When the (11-20) surface of PtCoGe (P3m1) (6.1 Å film) is calculated with HSE12s, the calculated E_gap is 0.00 eV.
We ran DFT (PBEsol) on the Al1 Co1 Ir1 Mg1(110) surface (F-43m) (12.6 Å thin film) and found that its net magnetization is 0.10 μ_B/atom.
When Ag1 Sc1 Te2 (P-3m1) is calculated with r2SCAN meta-GGA, the G_Hill is 20.43 GPa, the E_Hill is 54.65 GPa, the C11 is 89.12 GPa, the C12 is 40.39 GPa, the C13 is 40.45 GPa and the C33 is 84.63 GPa.
We ran HSE06 hybrid DFT on the Mn1 Ni3(0001) surface (R-3m) (4.0 Å thin film) (remark: doubtful) and found that its vacuum work function is 4.13 eV.
When a neutral Pu-on-In antisite in In1 Ni2 Pu2 (P4/mbm) (30-atom simulation cell) is calculated with DFT-LDA (remark: not the ground state), the density of states within about 0.4 eV of the Fermi energy is 2.873 states/eV per atom, the spin polarization near E_F is 78.14 %, the net spin magnetisation per cell is 67.29 Bohr magnetons and the largest local magnetic moment (spin contribution) is 4.893 Bohr magnetons.
When the orthorhombic yttrium indium oxide(001) surface (10.9 Å thin film) is calculated with HSE06 hybrid DFT, the electron affinity (EA) is 3.09 eV.
When a neutral missing Sc atom (site 4 of 4) in Ga1 In1 N6 Sc4 (Pmm2) (24-atom simulation cell) is calculated with r2SCAN meta-GGA (remark: doubtful: the moment doesn't fit the electron count, so bands are partly filled on this k-mesh), the calculated widest gap in the density of states around E_F is 1.401 eV and the calculated energy separation between the highest filled and lowest empty states is 0.000 eV.
When As1 Ge14 Sn6 (Cm) (mid pair) is calculated with r2SCAN meta-GGA (remark: doubtful), the E(pair) − E(isolated defects) is 0.397 eV.
When substitutional Ni on the Ag site in Ag6 Ca2 Zn1 (P-3m1) (1-in-18 replacement) is calculated with r2SCAN+rVV10, the density of states within about 0.4 eV of the Fermi energy is 0.374 states/eV per atom.
When the Cu3 Zn1(111) surface (Pm-3m) (8.4 Å thin film) is calculated with r2SCAN meta-GGA, the surface energy per unit area is 1.40 J m⁻².
When substitutional Na on the Ti site in TiN (titanium nitride) (1-in-27 replacement) is calculated with PBEsol+DMFT, the largest persistent d-electron local moment in the paramagnet is 0.107 Bohr magnetons and the largest instantaneous d-shell moment m_inst is 1.428 Bohr magnetons.
We ran DFT (PBEsol) on substitutional Pb on the Ga site in ordered Ga0.25Al0.75Sb (Pm) (1-in-4 replacement) and found that its substitution energy E_sub is 1.07 eV.
We ran r2SCAN+SOC on Ag1 Au2 Ca3 In3 (P-62m) (remark: doubtful) and found that its density of states within about 0.2 eV of the Fermi energy is 0.462 states/eV per atom.
We ran HSE06 hybrid DFT on a (100)-oriented surface of PbO2 (lead dioxide) (C2/m) (7.8 Å thin film) (remark: doubtful: it includes the strain energy of another functional's geometry) and found that its surface energy per unit area is 0.66 J m⁻².
We ran AM05 on hexagonal cadmium selenide and found that its calculated widest gap in the density of states around E_F is 0.552 eV and its calculated energy separation between the highest filled and lowest empty states is 0.552 eV. Measurements on CdSe (P63mc) find a band gap of 1.8 eV (0 K).
When substitutional Ir on the Rh site in a sheet of Rh1 S3 Sb1 (1-in-8 replacement) is calculated with HSE06 hybrid DFT, the calculated widest gap in the density of states around E_F is 1.079 eV and the calculated energy separation between the highest filled and lowest empty states is 1.079 eV.
When the (100) surface of BaPb2F5I (P4/nmm) (9.0 Å film) is calculated with HSE06 hybrid DFT, the ionization potential is 6.94 eV.
We ran r2SCAN+D3(BJ)-ATM on a (100)-oriented surface of SrO2 (strontium peroxide) (Immm) (10.5 Å thin film) and found that its ionization potential is 3.38 eV.
When the Cu5 Ni1 Pt4(110) surface (C2/m) (10.9 Å thin film) is calculated with HSE06 hybrid DFT, the density of states within about 0.2 eV of the Fermi energy is 0.341 states/eV per atom, the spin polarization near E_F is -8.73 % and the largest local magnetic moment (spin contribution) is 1.462 Bohr magnetons.
We ran DFT (PBEsol) on the Pd4 W1(001) surface (I4/m) (7.6 Å thin film) and found that its surface energy per unit area is 2.44 J m⁻².
When As substituting for Se (site 9 of 10) in TaTi2Sn2Se10 (P3m1) (1 in 30) is calculated with optB88-vdW, the density of states within about 0.4 eV of the Fermi energy is 0.391 states/eV per atom.
We ran HSE06 hybrid DFT on the Ag1 Au1 Br4 Cl2 Cs2(100) surface (I4/mmm) (15.1 Å thin film) and found that its calculated E_gap is 1.89 eV.
We ran r2SCAN+rVV10 on substitutional In on the As site in luzonite Cu3AsS4 (1-in-4 replacement) and found that its density of states within about 0.4 eV of the Fermi energy is 0.361 states/eV per atom.
When FeRh4ZnSnPb (I-4m2) is calculated with optB88-vdW, the density of states within about 0.4 eV of the Fermi energy is 0.667 states/eV per atom, the spin polarization near E_F is -52.74 % and the largest local magnetic moment (spin contribution) is 3.020 Bohr magnetons.
When SrY2O4 (strontium yttrium oxide) (Fd-3m) is calculated with r2SCAN meta-GGA, the conduction-band effective mass is 0.46 m_e.
We ran PET-OMat-S (machine-learned potential) on a neutral Ge interstitial in Na2BeGeAs2 (P3m1) (54-atom cell, from the pure elements) and found that its defect formation energy is 1.63 eV.
When Al2 S3 Se1 Te1 (Cm) is calculated with rev-vdW-DF2, the ΔE_f is -0.67 eV/atom.
When Ge5 Si4 Sn3 (Pm) is calculated with r2SCAN meta-GGA, the ΔE_f is 0.09 eV/atom.
When Sn3Cd2S5 (C2/m) is calculated with LDA (VWN), the calculated E_gap is 0.00 eV.
When a neutral missing Se atom (5-fold site) in Ca1 Se4 Y2 (P2/m) (28-atom simulation cell) is calculated with SOGGA11-X, the calculated energy separation between the highest filled and lowest empty states is 2.129 eV, the net spin magnetisation per cell is 0.000 Bohr magnetons and the largest local magnetic moment (spin contribution) is 0.000 Bohr magnetons.
We ran HSE06 hybrid DFT on substitutional H on the O site in 3R-copper aluminum oxide (1-in-14 replacement) (remark: doubtful: a hybrid seldom loses a moment, so this one has probably kept a false state from its start) and found that its calculated widest gap in the density of states around E_F is 2.828 eV, its calculated energy separation between the highest filled and lowest empty states is 0.000 eV, its net spin magnetisation per cell is 0.000 Bohr magnetons and its largest local magnetic moment (spin contribution) is 0.000 Bohr magnetons.
We ran DFT (PBEsol) on a neutral Au vacancy in SrAuSi (P3m1) (54-atom cell, from the pure elements) and found that its defect formation energy is 2.37 eV.